Calculated properties

| Compound | Space group | System | Functional | Remark | Result | experiment |
|---|---|---|---|---|---|---|
| TlCdBr3(001) surface | Pnma | 7.6 Å thick film | DFT-r2SCAN | - | ionization potential 6.70 eV | - |
| Y5Ge3 | P6_3/mcm | Sb(Ge), site fraction 1/12 | DFT-r2SCAN | - | substitution energy -0.40 eV | - |
| ZrNbCo4 | F-43m | V(Co)⁰, pure-element reservoirs, 24-atom supercell | DFT-PBEsol | - | formation energy 2.31 eV | - |
| Al3B5P5As3 | P3m1 | Ti(Al) (site 2 of 3), site fraction 1/9 | r2SCAN+D3(BJ) | doubtful: the moment doesn't fit the electron count, so bands are partly filled on this k-mesh | net spin moment of the cell 1.327 μB; largest spin moment on one atom 0.589 μB | - |
| Sr2ZnGa2 | C2/m | neutral Zn vacancy, 30-atom cell | DFT-PBEsol | - | density of states within about 0.4 eV of the Fermi level 0.645 states/eV per atom | - |
| AgZn3GaS5 | P1 | Tl(Zn) (site 4 of 6), site fraction 1/12 | GAM | - | net spin moment of the cell 0.998 μB; largest spin moment on one atom 0.236 μB | - |
| Pu2O2S | P-3m1 | H(i)⁰, periodic cell with 30 atoms | DFT-r2SCAN | - | computed gap between filled and empty levels 0.000 eV | - |
| CaCuO2 | P4/mmm | Rh substituting for Cu, 1 in 8 | DFT-r2SCAN | - | lattice constant a 3.852 Å; lattice constant c 3.170 Å; mean distance from the doped site to its 4 nearest neighbours 1.973 Å; change in volume per atom 1.178 % | - |
| Be2Hf | P6/mmm | V(Hf)⁰, 36-atom cell, Hf-rich growth conditions | DFT-PBEsol | - | formation energy 4.66 eV | - |
| Ta3O7F | Cmmm | S(O) (site 3 of 3), S doping level: 7.14% | DFT-r2SCAN | - | computed widest gap near the Fermi level 2.103 eV; computed gap between filled and empty levels 2.103 eV | - |
| NaScAsPO7 | P1 | - | DFT-r2SCAN | doubtful | hole mass (harmonic mean over directions) 3.217 m_e | - |
| SnS2 | Fd-3m | Ge substituting for Sn, 1 in 16 | DD-PBE0 | - | computed widest gap near the Fermi level 2.115 eV; computed gap between filled and empty levels 2.115 eV | SnS2 (P-3m1): band gap = 2.2 eV (n-type) |